Q: What does r2SCAN+DMFT at 600 K with a fixed double counting give for rhombohedral CaMgCoNi₃ (R3m, no. 160) (double counting: fixed, bands: r2scan, kelvin: 600)?
A: The magnetic ions' share of the states at the poorer edge of the gap by DMFT, taken as 0 if there is no gap or a wide band sets it is 0.00 %.

Task: estimate the r2SCAN+DMFT at 600 K result for orthorhombic Hf₃TiN₂ (Amm2, no. 38).
Answer: magnetic ions' share of the states at the poorer edge of the gap by DMFT, taken as 0 if there is no gap or a wide band sets it 0.00 %